First-principles data

Fe3Ir5 (space group Cmmm), (221) surface by r²SCAN -> surface energy σ 2.32 J/m2